Simulation summary

compound  functional  nearest-neighbour distance to Ag at the foot of the step [Å]  QTAIM charge at the foot of the step [e]  absolute Hirshfeld spin magnetic moment at the base of the step [μ_B]
isolated silver adatom at an A step on Ag(111)  r2SCAN+rVV10  2.74  0.00  0.00